DFT results

Compound & Case & Method & Thermopower at 900 K for a doping level of 1e+18 cm⁻³ [μV/K] & Thermopower at 900 K for a doping level of 1e+19 cm⁻³ [μV/K] & Thermopower at 900 K for a doping level of 1e+20 cm⁻³ [μV/K] \\
\hline
sodalite-type Sr$_4$Al$_6$O$_{12}$Te & negative charge carriers (e⁻) & HSE06 + spin-orbit coupling & -513 & -317 & -139 \\